Ca2VN3 in C2/c | r2SCAN+rVV10 with independent particles and HSE06's gap, where absorption reaches 1 per μm (remark: by direct transitions alone, 0.08 eV above the indirect gap) | photon energy at which the absorption coefficient reaches 1 μm⁻¹: 2.83 eV
Ni1 Si3 in R3m | DFT-PBEsol | magnetization M: 0.00 μ_B/atom